When tetragonal Sr<sub>2</sub>MnNbO<sub>6</sub> (I4/m) is calculated with r2SCAN+U, the electric field gradient V<sub>zz</sub> at Sr is -3.75 ×10²¹ V/m², the Sr quadrupolar asymmetry parameter η<sub>Q</sub> is 0.00, the magnitude of the Sr quadrupole coupling constant is 27.7 MHz, the frequency of the uppermost Sr NQR line is 4.61 MHz, the electric field gradient V<sub>zz</sub> at Mn is 6.58 ×10²¹ V/m² and the Mn quadrupolar asymmetry parameter η<sub>Q</sub> is 0.01.

When orthorhombic Sc<sub>2</sub>Mo<sub>4</sub>Si<sub>5</sub> (Ibam) is calculated with r²SCAN, the imaginary part of the interband dielectric function at 0.5 eV is 30, the imaginary part of the interband dielectric function at 0.75 eV is 25, the imaginary part of the interband dielectric function at 1 eV is 25, the imaginary part of the interband dielectric function at 1.25 eV is 24, the imaginary part of the interband dielectric function at 1.5 eV is 25 and the imaginary part of the interband dielectric function at 2 eV is 25.

We ran r2SCAN+rVV10 on rhombohedral SrMgTe<sub>2</sub> (R-3m) and found that its conduction-band effective mass is 0.40 m_e.

We ran r²SCAN on Mg4RhGa (C2/c) and found that its perceptual lightness L* is 87, its color coordinate a* is 0.00, its colour coordinate b* is 4 and its C* is 4.

When triclinic NaTc<sub>12</sub>Br<sub>25</sub> (P-1) is calculated with r2SCAN+rVV10 shifted to the HSE06 gap, the calculated energy difference ΔE (absorption onset minus band gap) is 0.14 eV, the direct absorption edge (α = 10 μm⁻¹) is 1.98 eV, the 589 nm absorption coefficient due to k-conserving transitions is 11 per μm and the ideal PCE at 0.5 μm absorber thickness (direct transitions only) is 23.9 %.

When BaPtAg2 (R3m) is calculated with r²SCAN (remark: metallic, and in good metals electrons carry most of the heat), the Pugh's ratio B/G is 2.60, the longitudinal wave velocity is 3.01 km/s, the shear sound velocity is 1.52 km/s, the average sound velocity is 1.70 km/s, the θ<sub>D</sub> is 172 K and the theoretical minimum κ<sub>L</sub> is 0.38 W/(m·K).

We ran r2SCAN+rVV10 on trigonal Cs<sub>2</sub>AmBr<sub>6</sub> (P-3m1) and found that its mean atoms-in-molecules (AIM) charge on Cs is 0.86 e, its mean atoms-in-molecules (AIM) charge on Am is 1.94 e and its mean atoms-in-molecules (AIM) charge on Br is -0.61 e.

When orthorhombic Na<sub>5</sub>TlO<sub>4</sub> (Pbca) is calculated with r²SCAN, the electron effective mass for density of states calculations is 0.40 m_e, the N<sub>c</sub> at 300 K is 6.4e+18 cm^-3, the energy of the next conduction band above the lowest one is 1.15 eV, the m<sub>h</sub> is 33 m_e, the density of states effective mass of holes is 18 m_e and the effective density of states at the valence band edge at 300 K is 1.9e+21 cm^-3.

When YCrUO6 (P-31c) is calculated with r2SCAN+U, the electric field gradient V<sub>zz</sub> at O is -3.31 ×10²¹ V/m², the O quadrupolar asymmetry parameter η<sub>Q</sub> is 0.93, the magnitude of the O quadrupole coupling constant is 2.05 MHz and the frequency of the uppermost O NQR line is 0.548 MHz.

We ran r²SCAN on trigonal Mn<sub>2</sub>Co<sub>4</sub>Zn<sub>3</sub> (P-3m1) and found that its imaginary part of the interband dielectric function at 0.5 eV is 43, its imaginary part of the interband dielectric function at 0.75 eV is 23, its imaginary part of the interband dielectric function at 1 eV is 22, its imaginary part of the interband dielectric function at 1.25 eV is 21, its imaginary part of the interband dielectric function at 1.5 eV is 16 and its imaginary part of the interband dielectric function at 2 eV is 15.

We ran r2SCAN shifted to the HSE06 gap on orthorhombic CsCuHfS<sub>3</sub> (Cmcm) and found that its calculated energy difference ΔE (absorption onset minus band gap) is 0.04 eV, its direct absorption edge (α = 10 μm⁻¹) is 3.04 eV, its 589 nm absorption coefficient due to k-conserving transitions is 1.6 per μm and its ideal PCE at 0.5 μm absorber thickness (direct transitions only) is 24.2 %.

We ran r²SCAN on tetragonal NaCaHCl<sub>2</sub> (P4/nmm) and found that its splitting of the top two valence bands is 0.44 eV.